First-principles data

According to SevenNet-0 (machine-learned potential), Zr₂CO (space group R-3m, rhombohedral) (remark: without LO-TO splitting) has a top zone-centre optical mode of 451 cm-1.
According to PET-OMat-S (machine-learned potential), ordered GeS₀.₄Se₀.₄Te₀.₂ (space group R3m, rhombohedral) (remark: without LO-TO splitting) has a top zone-centre optical mode of 251 cm-1.
According to r2SCAN+D3(BJ), Hf₂TiSe₆ (space group R-3, rhombohedral) (biaxial ε∥ = +1.5%, (0001) plane) (remark: without LO-TO splitting) has a top zone-centre optical mode of 241 cm-1.
According to GGA-PBEsol, Ta₂Nb₂CN (space group P3m1, trigonal) (remark: without LO-TO splitting) has a top zone-centre optical mode of 653 cm-1.
According to HSE, ordered Cs₀.₅K₀.₅CdAs₀.₂₅P₀.₇₅ (space group Cm, monoclinic) (P = 0.5 GPa) (remark: without LO-TO splitting) has a top zone-centre optical mode of 302 cm-1.
At the GGA-PBEsol level, TaP₄ (space group C2/c, monoclinic) (remark: without LO-TO splitting) shows a top zone-centre optical mode of 496 cm-1.
At the r²SCAN level, ordered Sn₀.₁₂₅Si₀.₈₇₅C (space group R3m, rhombohedral) (remark: without LO-TO splitting) shows a top zone-centre optical mode of 963 cm-1.
At the GGA-PBEsol level, LaY3Pd4O10 (space group Pm) (+2.4% biaxial strain in the (001) plane) (remark: without LO-TO splitting) shows a top zone-centre optical mode of 582 cm-1.